DFT results

HSE06@PBE run on Ba2PtH6 [Cmce] finished: computed band gap Eg = 2.44 eV